Simulation summary

Crystal & Symmetry & Case & Theory & Remark & Substitutional energy [eV] \\
\hline
rhombohedral PtCuAl4 & R-3m & Cd-on-Al substitution (4-fold site), 1 in 16 & LDA & - & 1.20 \\
Ge3Si & P63mc & B substituting for Ge (next to 1 Ge and 3 Si), under -1.6% of biaxial strain in the (0001) plane, 1 in 24 & SCAN & doubtful: it includes the strain energy of another functional's geometry & 0.74 \\